We ran hybrid DFT (HSE06) on the titanium germanide TiGe2 in I4/mmm (using the MoGe2 cell parameters) and found that its density of states N(E) averaged over approximately E_F ± 0.2 eV is 0.635 states/eV per atom and its average electron speed at the Fermi level is 5.937 10⁵ m/s.

When WIn2OF5 in I4mm (at p = 3 GPa) is calculated with r2SCAN+rVV10, the density of states N(E) averaged over approximately E_F ± 0.2 eV is 0.601 states/eV per atom.

When intermetallic Ni3Au in P63/mmc is calculated with DFT (r2SCAN), the density of states N(E) averaged over approximately E_F ± 0.2 eV is 1.163 states/eV per atom, the DOS spin polarization near E_F is -73.24 %, the Hill shear modulus is 51.05 GPa, the Hill-averaged Young's modulus is 140.3 GPa, the elastic stiffness constant C11 is 246.4 GPa and the elastic stiffness constant C12 is 167.8 GPa.

When intermetallic Au3Sn in Fm-3m is calculated with DFT (PBEsol), the density of states N(E) averaged over approximately E_F ± 0.2 eV is 0.207 states/eV per atom, the average electron speed at the Fermi level is 11.09 10⁵ m/s, the elastic stiffness constant C11 is 115.4 GPa, the elastic stiffness constant C12 is 127.9 GPa and the elastic stiffness constant C44 is 23.59 GPa.

When Au4TeSe5 in I4/m is calculated with hybrid DFT (HSE06), the density of states N(E) averaged over approximately E_F ± 0.2 eV is 0.350 states/eV per atom.

We ran r2SCAN+D3(BJ) on the palladium niobium sulfide PdNb2S6 in C2/m (at p = 1.5 GPa) and found that its density of states N(E) averaged over approximately E_F ± 0.2 eV is 0.143 states/eV per atom.

When In4BN4As in R3m (at p = 1 GPa) is calculated with DFT-LDA, the density of states N(E) averaged over approximately E_F ± 0.2 eV is 0.190 states/eV per atom.

When intermetallic Co3Ni4 in I4/mmm (at p = 6 GPa) is calculated with DFT (r2SCAN), the density of states N(E) averaged over approximately E_F ± 0.2 eV is 0.880 states/eV per atom, the DOS spin polarization near E_F is -71.88 % and the highest spin moment of any atom is 1.889 Bohr magnetons.

We ran DFT-LDA on CuSbF6 in Fm-3m and found that its density of states N(E) averaged over approximately E_F ± 0.2 eV is 0.388 states/eV per atom and its highest spin moment of any atom is 0.000 Bohr magnetons.

We ran r2SCAN+rVV10 on SrCuO2 in Cmcm (-2% uniaxial strain along [010]) and found that its density of states N(E) averaged over approximately E_F ± 0.2 eV is 0.361 states/eV per atom, its DOS spin polarization near E_F is -64.98 %, its highest spin moment of any atom is 0.564 Bohr magnetons, its energy difference ΔE with respect to the unstrained lattice is 2.097 meV/atom and its uniaxial stress (+ tensile, − compressive) is -2.560 GPa.

We ran BLYP on Pt8Cu in I4/mmm and found that its density of states N(E) averaged over approximately E_F ± 0.2 eV is 1.465 states/eV per atom.

We ran DFT (r2SCAN) on TaPd in P4/nmm (+3% biaxial strain in the (001) plane, other dimensions held) and found that its density of states N(E) averaged over approximately E_F ± 0.2 eV is 0.529 states/eV per atom, its average electron speed at the Fermi level is 4.584 10⁵ m/s, its energy difference ΔE with respect to the unstrained lattice is 42.73 meV/atom and its average in-plane stress (σ_xx + σ_yy)/2 (tensile > 0) is 12.93 GPa.

When La6GeAs2 in Amm2 is calculated with DFT (r2SCAN) (remark: doubtful: the cells may differ in a second way, such as a distortion that only some of them made, so their differences needn't come from the stated change), the density of states N(E) averaged over approximately E_F ± 0.2 eV is 1.185 states/eV per atom.

When LuInSn2 in P4/nmm (+1.5% shear strain between [110] and [001]) is calculated with DFT (PBEsol), the density of states N(E) averaged over approximately E_F ± 0.2 eV is 0.420 states/eV per atom, the energy difference ΔE with respect to the unstrained lattice is 0.401 meV/atom and the τ_shear is 0.322 GPa.

We ran WC on NbRh3 in P63/mmc and found that its density of states N(E) averaged over approximately E_F ± 0.2 eV is 0.646 states/eV per atom.

We ran DFT (r2SCAN) on intermetallic Ni3Pt2Ag in Cm and found that its density of states N(E) averaged over approximately E_F ± 0.2 eV is 0.832 states/eV per atom, its DOS spin polarization near E_F is -64.00 % and its highest spin moment of any atom is 0.929 Bohr magnetons.

When intermetallic PtAgCuAl in Pmmm (under +2.25% shear between [010] and [100]) is calculated with DFT-LDA, the density of states N(E) averaged over approximately E_F ± 0.2 eV is 0.367 states/eV per atom, the average electron speed at the Fermi level is 7.076 10⁵ m/s, the energy difference ΔE with respect to the unstrained lattice is 2.420 meV/atom and the τ_shear is 2.411 GPa.

We ran HSE03 on intermetallic PtFeCo6 in Cmmm and found that its density of states N(E) averaged over approximately E_F ± 0.2 eV is 0.313 states/eV per atom, its DOS spin polarization near E_F is -34.89 % and its highest spin moment of any atom is 3.372 Bohr magnetons.

When intermetallic TaNbRu2Cu4 in Pmm2 (uniaxial [001] strain of -1%) is calculated with DFT (PBEsol), the density of states N(E) averaged over approximately E_F ± 0.2 eV is 0.662 states/eV per atom, the energy difference ΔE with respect to the unstrained lattice is 0.490 meV/atom and the uniaxial stress (+ tensile, − compressive) is -1.262 GPa.

When the tungsten ruthenium cobalt silicide WRu3CoSi5 in P4mm (+2.4% (001) biaxial strain, out-of-plane dimension fixed) is calculated with HSE12s, the density of states N(E) averaged over approximately E_F ± 0.2 eV is 0.410 states/eV per atom, the energy difference ΔE with respect to the unstrained lattice is 27.00 meV/atom and the average in-plane stress (σ_xx + σ_yy)/2 (tensile > 0) is 13.71 GPa.

When the lead tin zinc telluride Pb2SnZnTe4 in P4/mmm (at p = 2 GPa) is calculated with TPSS, the density of states N(E) averaged over approximately E_F ± 0.2 eV is 0.208 states/eV per atom.

We ran DFT-LDA on AgSbTe2 in R-3m and found that its density of states N(E) averaged over approximately E_F ± 0.2 eV is 0.275 states/eV per atom and its average electron speed at the Fermi level is 7.202 10⁵ m/s.

We ran vdW-DF3-opt2 on Zr2I5F in Amm2 and found that its density of states N(E) averaged over approximately E_F ± 0.2 eV is 0.217 states/eV per atom.

When the cerium nickel silicide CeNiSi in I41md is calculated with HISS, the density of states N(E) averaged over approximately E_F ± 0.2 eV is 0.600 states/eV per atom.